{"compound": "hexagonal La2O3", "system": "O self-interstitial paired with Hf substituting for La, charge 0, spin 1/2, about Cs symmetry, nucleus: La with 7 O at 2.33 to 2.92 Å, 5.27 Å from the atom with the most spin", "method": "r2SCAN on HSE06 geometries", "remark": "this charge is never the stable one; the isotropic part lacks core polarization", "A_iso(¹³⁹La) [MHz]": -6.17, "lanthanum-139 axial hyperfine parameter b (with A∥ = a + 2b) [MHz]": 0.55}
{"compound": "ordered Hf0.5Zr0.5O2", "space_group": "Pc, no. 7", "system": "Ta substituting for Hf paired with La substituting for Hf, polar orthorhombic phase, Hf and Zr in alternate (001) planes, charge -1, spin 1/2, about C1 symmetry, nucleus: La with 8 O at 2.22 to 2.96 Å, part of the defect, 3.79 Å from the atom with the most spin", "method": "HSE06", "remark": "hardly checked against measurements for such a metal; the isotropic part lacks core polarization", "A_iso(¹³⁹La) [MHz]": -2.82, "lanthanum-139 axial hyperfine parameter b (with A∥ = a + 2b) [MHz]": 0.86}